First-principles data

## AgRhMg5 (P4/mmm)
HSE12s results
elastic stiffness coefficient c33: 69.75 GPa
elastic stiffness coefficient c44: 21.53 GPa
Poisson's ratio (Hill): 0.336
longitudinal wave velocity of the polycrystalline aggregate: 4.616 km/s
vt (polycrystal): 2.294 km/s
Debye temperature from elastic constants: 283.2 K

## AgLuOSe (P4/nmm)
PBEsol+SOC results
electron effective mass: 0.15 m_0

## AgLaSeTe (R-3m)
GAM results
electron effective mass: 2.99 m_0

## CsSnI2Br perovskite (P4/mmm)
r²SCAN results
remark: doubtful
energy difference ΔE with respect to the Pmmm phase: -28.85 meV/atom

## CsCl-type PdMn, -1.2% isotropic strain within the (001) plane
OFR2 results
remark: not the ground state
average DOS within approximately ±0.2 eV of the Fermi level: 0.494 states/eV per atom
mean carrier speed at the Fermi energy: 5.340 10⁵ m/s
near-EF spin polarization: -45.85 %
largest local spin magnetic moment μ_spin: 4.014 Bohr magnetons
average of the two in-plane principal stresses (tension taken as positive): 1.078 GPa
experiment: unstrained PdMn (CuAuI type, P4/mmm): ordered moment = 4.4 μB (for Mn, 298 K, neutron diffraction)

## IrAlCoCu (P3m1)
SevenNet-l3i5 (machine-learned potential) results
elastic stiffness coefficient c44: 49.20 GPa
Poisson's ratio (Hill): 0.341
longitudinal wave velocity of the polycrystalline aggregate: 5.052 km/s
vt (polycrystal): 2.482 km/s
Debye temperature from elastic constants: 352.7 K

## Pb3SnS4 (Cmmm), at 6 GPa
PBE0 results
remark: doubtful: the run may have ended in a false, metastable or unconverged electronic or spin state
calculated Eg: 0.8 eV

## Pt2BaP (I41/amd), +4.5% biaxial (110) strain at constant perpendicular cell length
HSE06 results
calculated Eg: 0.0 eV

## In6WO12 (R-3)
TPSS results
electron effective mass: 0.24 m_0

## CuAl2-type FeGe2, ε_[001] = -1.5%, uniaxial
r²SCAN results
atomic volume: 14 Å³ per atom

## Ga4AgNi (P4/mmm)
HSE06 results
average DOS within approximately ±0.2 eV of the Fermi level: 0.259 states/eV per atom

## TmAgS2 (R-3m)
r²SCAN results
net magnetization: 0.5 μB/atom

## Cr2Ti2C3 (C2/m)
r²SCAN results
average DOS within approximately ±0.2 eV of the Fermi level: 0.656 states/eV per atom

## Mo13Nb3 (Amm2)
MACE-MPA-0 (machine-learned potential) results
G_VRH: 102.9 GPa
VRH Young's modulus: 276.6 GPa
Poisson's ratio (Hill): 0.344
longitudinal wave velocity of the polycrystalline aggregate: 6.636 km/s
vt (polycrystal): 3.236 km/s
Debye temperature from elastic constants: 428.5 K

## Ba2ScFeO6 (Fm-3m)
r²SCAN results
net magnetization: 0.3 μB/atom

## Pd5DyGe2 (Immm)
PET-OMat-S (machine-learned potential) results
lowest zone-center optical phonon frequency (negative if imaginary): 31.64 1/cm